{"compound": "CdZn4Se4S", "space_group": "R3m", "method": "hybrid DFT (HSE06)", "total magnetic moment per atom [Bohr magnetons per atom]": 0.00}
{"compound": "Y3GeS2", "space_group": "P-3m1", "method": "DFT (r2SCAN)", "E_form [eV per atom]": -1.88}
{"compound": "Nb3TiO6", "space_group": "R-3", "method": "hybrid DFT (HSE06)", "κL along the highest-κL direction (BTE, HSE06, 300 K) [W m-1 K-1]": 13.72}
{"compound": "Lu2SrS4 (001)", "space_group": "Pnma", "method": "DFT (r2SCAN)", "surface energy γ [J m-2]": 0.74}
{"compound": "In2Ti2O7", "space_group": "C2/m", "system": "(110) surface", "method": "DFT (r2SCAN)", "ionization potential (IP) [eV]": 7.39}
{"compound": "chalcopyrite GaCuTe2", "method": "r2SCAN+rVV10", "r2SCAN Boltzmann-transport lattice thermal conductivity κl along the best-conducting direction at 300 K [W m-1 K-1]": 13.21}
{"compound": "InGeTe3", "space_group": "P-31m", "method": "DFT (r2SCAN)", "volume [A^3/atom]": 33.5}
{"compound": "MgHgSe2", "space_group": "Pmn21", "method": "HSEsol, of the electrons alone, at long wavelengths", "birefringence Δn": 0.095, "RI": 2.523}